DFT results

Task: estimate the r2SCAN result for neutral gallium on the iodine site (next to 2 Ga, 3 K and 1 Na) in monoclinic Ga1 I4 K2 Na1 (P2/m) (relative to the pure elements, supercell of 32 atoms).
Answer: ΔE_f 4.36 eV

Q: What does HSE06 give for the neutral iodine self-interstitial in tetragonal Br5 Cs2 I1 Th1 (I4mm) (relative to the pure elements, supercell of 36 atoms)?
A: The ΔE_f is 1.30 eV.

Task: estimate the HSE06 result for a neutral vacancy on the oxygen sublattice (site 2 of 3) in monoclinic Hf3 O8 Sn1 (C2/m) (relative to the pure elements, supercell of 36 atoms).
Answer: ΔE_f 4.75 eV

Task: estimate the PBEsol result for neutral indium on the phosphorus site in orthorhombic Ga1 In1 P1 Sb1 (I2_12_12_1) (relative to the pure elements, supercell of 32 atoms).
Answer: ΔE_f 1.76 eV

Q: What does r2SCAN give for neutral fluorine in an interstitial position in rhombohedral Cd5 Mg1 S6 (R3) (relative to the pure elements, supercell of 24 atoms)?
A: The ΔE_f is -1.68 eV.

Q: What does HSE06 give for a neutral Ga vacancy (site 3 of 3) in La2Ir3AgGa4 (P-4m2) (30-atom cell, from the pure elements) (remark: doubtful: it includes the strain energy of another functional's geometry)?
A: The ΔE_f is 1.49 eV.

Q: What does LDA give for neutral aluminum on the cobalt site (6-fold site) in hexagonal Al5 Co2 (P6_3/mmc) (28-atom supercell, Co-rich conditions) (remark: doubtful: it includes the strain energy of another functional's geometry)?
A: The ΔE_f is 4.54 eV.

Q: What does PET-OMat-S (machine-learned potential) give for a neutral Cr vacancy (7-fold site) in HfCr3Ge2 (P63/mmc) (36-atom cell, from the pure elements)?
A: The ΔE_f is 0.09 eV.

Task: estimate the MS-B86bl result for a neutral vacancy on the zinc sublattice in tetragonal La2 Rh3 Si4 Zn1 (P-4m2) (relative to the pure elements, supercell of 40 atoms) (remark: doubtful: it includes the strain energy of another functional's geometry).
Answer: ΔE_f 1.34 eV

Q: What does r2SCAN+D3(BJ) give for a neutral vacancy on the sulfur sublattice (site 5 of 10) in monoclinic Mo4 S10 Ta1 (Cm) (relative to the pure elements, supercell of 30 atoms)?
A: The ΔE_f is 3.32 eV.

Task: estimate the HSE06 result for a neutral Sr vacancy (8-fold site) in Sr4HfO6 (R-3c) (44-atom cell, from the pure elements) (remark: doubtful: it includes the strain energy of another functional's geometry).
Answer: ΔE_f 8.84 eV

Q: What does r2SCAN give for a neutral vacancy on the sulfur sublattice (site 4 of 6) in a sheet of S3 Se1 Sn1 Ti1 (relative to the pure elements, supercell of 36 atoms)?
A: The ΔE_f is 1.59 eV.

Task: estimate the r2SCAN+D3(BJ) result for a neutral Bi interstitial in InBi2Te4 (R-3m) (28-atom cell, from the pure elements).
Answer: ΔE_f 1.31 eV

Q: What does MACE-MPA-0 (machine-learned potential) give for a neutral vacancy on the hafnium sublattice in trigonal Hf1 N4 Ta1 Zr2 (P3m1) (relative to the pure elements, supercell of 32 atoms)?
A: The ΔE_f is 3.22 eV.

Task: estimate the PET-MAD-S 1.6 (machine-learned potential) result for a neutral Sc vacancy in Sc2MoAl3 (R-3m) (24-atom cell, from the pure elements).
Answer: ΔE_f 3.28 eV

Task: estimate the HSE06 result for a neutral C-on-B antisite (next to 2 B and 1 C) in LuB2C (Pbam) (32-atom cell, from the pure elements) (remark: doubtful: it includes the strain energy of another functional's geometry).
Answer: ΔE_f 1.39 eV

Q: What does r2SCAN give for a neutral Nb vacancy in Ti4NbN4 (I4/m) (36-atom cell, from the pure elements)?
A: The ΔE_f is 1.79 eV.

Q: What does HSE06 give for a neutral vacancy on the gallium sublattice (site 2 of 6) in monoclinic Al2 Ga6 N1 P7 (Pm) (relative to the pure elements, supercell of 32 atoms) (remark: doubtful: it includes the strain energy of another functional's geometry)?
A: The ΔE_f is 5.43 eV.

Task: estimate the optB88-vdW result for neutral nitrogen in an interstitial position in tetragonal La1 P2 Pd4 (P4_2/mnm) (relative to the pure elements, supercell of 28 atoms) (remark: doubtful: it includes the strain energy of another functional's geometry).
Answer: ΔE_f 0.33 eV

Task: estimate the r2SCAN result for a neutral Hg vacancy in NaBaHgBi (F-43m) (32-atom cell, from the pure elements).
Answer: ΔE_f 0.32 eV

Q: What does HSE06 give for a neutral vacancy on the titanium sublattice in tetragonal Mo1 Rh9 Ti2 (P4/mmm) (relative to the pure elements, supercell of 48 atoms) (remark: doubtful: it includes the strain energy of another functional's geometry)?
A: The ΔE_f is 5.55 eV.

Task: estimate the HSE06 result for neutral phosphorus on the indium site (4-fold site) in trigonal Al2 In2 N3 P1 (P3m1) (relative to the pure elements, supercell of 32 atoms) (remark: doubtful: it includes the strain energy of another functional's geometry).
Answer: ΔE_f -2.05 eV

Q: What does N12 give for a neutral La vacancy in La2Pd3IrSn4 (P-4m2) (30-atom cell, from the pure elements) (remark: doubtful: it includes the strain energy of another functional's geometry)?
A: The ΔE_f is 4.33 eV.

Q: What does SevenNet-l3i5 (machine-learned potential) give for a neutral Cr-on-Nb antisite in CrNbCN (R3m) (28-atom cell, from the pure elements)?
A: The ΔE_f is 0.70 eV.

Task: estimate the r2SCAN result for a neutral vacancy on the chlorine sublattice (2-fold site) in monoclinic Ag1 Cl7 Cs2 (C2/m) (relative to the pure elements, supercell of 30 atoms).
Answer: ΔE_f 0.78 eV

Task: estimate the r2SCAN result for a neutral As interstitial in Ga3Al2As3Sb2 (Imm2) (30-atom cell, from the pure elements).
Answer: ΔE_f 2.90 eV

Task: estimate the PET-OMat-S (machine-learned potential) result for a neutral Ga vacancy (next to 4 Sb) in Ga3PSb2 (P3m1) (24-atom cell, from the pure elements).
Answer: ΔE_f 1.71 eV

Task: estimate the LDA result for the neutral aluminum self-interstitial in orthorhombic Al1 In6 Sb7 (Imm2) (relative to the pure elements, supercell of 28 atoms) (remark: doubtful: it includes the strain energy of another functional's geometry).
Answer: ΔE_f 1.55 eV

Q: What does HSE06 give for a neutral Ir vacancy in SrLaIr (P3m1) (27-atom cell, from the pure elements) (remark: doubtful: it includes the strain energy of another functional's geometry)?
A: The ΔE_f is 0.67 eV.

Task: estimate the WC result for neutral fluorine in an interstitial position in rhombohedral Li3 S1 Se3 Ta1 (R3m) (relative to the pure elements, supercell of 32 atoms) (remark: doubtful: it includes the strain energy of another functional's geometry).
Answer: ΔE_f -1.95 eV

Q: What does r2SCAN give for a neutral O interstitial in Na2PdH4 (I4/mmm) (28-atom cell, from the pure elements)?
A: The ΔE_f is -2.61 eV.

Task: estimate the LDA result for neutral nitrogen on the phosphorus site (site 2 of 3) in monoclinic As2 In6 N1 P3 (Cm) (relative to the pure elements, supercell of 36 atoms) (remark: doubtful: it includes the strain energy of another functional's geometry).
Answer: ΔE_f 0.76 eV